First-principles data

formula; space group; system; observed; method; remark; result
TaP; I4₁md; -; density 11.15 g/cm³ (tetragonal); r2SCAN meta-GGA; -; "crystal density 11.19 g/cm3; ΔE vs. competing phases -189 meV atom⁻¹; cohesion energy 6.70 eV atom⁻¹; DOS at E_F 0.04 per eV per atom"
Mg16TiAl12; I-43m; (110) surface; -; r2SCAN meta-GGA; -; work function φ 3.79 eV
Li₄Ge₅O₁₂; P-1; (111) slab; -; r2SCAN meta-GGA; -; valence band maximum below the vacuum level 6.23 eV
BaTl₈; I4/mmm; (332) slab; -; r2SCAN+rVV10; -; surface formation energy 0.57 J m-2
Ge₂Te₃; P-31m; -; -; r2SCAN meta-GGA; -; "crystal density 5.69 g/cm3; ΔE vs. competing phases 25 meV atom⁻¹; cohesion energy 2.95 eV atom⁻¹; DOS at E_F 0.42 per eV per atom"
Ho₄O₄S₃; Amm2; -; -; r2SCAN+rVV10; -; "m*_DOS,e 0.91 m0; density of states effective mass of holes m_dh 1.19 m0; closest approach in energy of the next band to the lowest conduction band in the vicinity of the CBM 1.00 eV; minimum directional electron effective mass 0.14 m0; largest principal value of the conduction-band effective mass tensor 4.79 m0; energy separation between the CBM and the opposite-spin conduction band edge 0.00 eV"
NaScS₂; P6₃/mmc; (0001) slab; -; r2SCAN meta-GGA; -; valence band maximum below the vacuum level 2.66 eV
CdZn4S5; R3m; -; -; r2SCAN+rVV10; -; bulk elastic modulus 76 GPa
sigma-Ta₂Ir; -; (111) slab; -; r2SCAN meta-GGA; -; surface formation energy 3.04 J m-2
Fe5B6; Cmmm; (131) surface; -; RPBE; -; "energy of hydrogen adsorption with the revised Perdew–Burke–Ernzerhof (RPBE) functional -0.35 eV; CH₃ adsorption energy (RPBE) 0.43 eV; difference in adsorption energy (H minus CH₃) calculated with the RPBE functional -0.78 eV"
Sc₅GaTe₄; Cmcm; -; -; r2SCAN+rVV10; -; bulk elastic modulus 67 GPa
Y₃InO₆; Ia-3; -; -; the study of doping limits (r2SCAN, against HSE06's band edges); -; "p-type dopability limit above the valence band edge 0.79 eV; n-type doping limit below the conduction band minimum 0.02 eV; doping limit (lesser of n-type and p-type) 0.02 eV"
LuCuO₃; Pnma; (110) slab; -; r2SCAN meta-GGA; -; surface formation energy 1.55 J m-2
Mg₃In₂Ge₃; Pnma; (201) slab; -; r2SCAN meta-GGA; -; surface formation energy 0.65 J m-2
RuAuBe₂; P4/mmm; -; -; r2SCAN meta-GGA; -; volume 11.7 Å^3/atom
MgZn₃O₄; Cm; (11-1) slab; -; HSE06, as a correction to r2SCAN+rVV10; from the mean of two faces 0.8 eV apart; "HSE06 ionization potential 6.78 eV; electron affinity χ calculated with HSE06 3.68 eV"
Ba₈CoNb₇O₂₈; Cm; -; -; HSEsol; the magnetic order is undecided; net magnetization 0.09 μB/atom
K2ZnGeTe4; I-42m; (110) surface; -; r2SCAN+rVV10; may be polar; surface formation energy 0.73 J m-2
SrCaU2O8; R-3m; Ta on Sr's site; -; the study of a defect in HSE06 (with r2SCAN's lattice and size correction); -; ionisation energy of the defect's deepest level with respect to the nearer band edge (HSE06) 1.75 eV
Sc3AsTe3; P21/m; -; -; r2SCAN+rVV10; -; volume 26.7 Å^3/atom
NiAuIn₂; P-3m1; -; -; r2SCAN meta-GGA; -; ΔE_f -0.22 eV atom⁻¹
BaSb₂B₂O₇; R32; -; -; r2SCAN meta-GGA; -; volume 13.8 Å^3/atom
Cd₃PCl₃; P-3m1; -; -; HSE06 hybrid DFT; -; calculated E_g^dir 3.08 eV
Li₂BaSnTe₄; I-42m; -; -; HSE06 hybrid DFT; -; "calculated E_g^dir 1.22 eV; calculated E_gap with SO coupling 1.21 eV"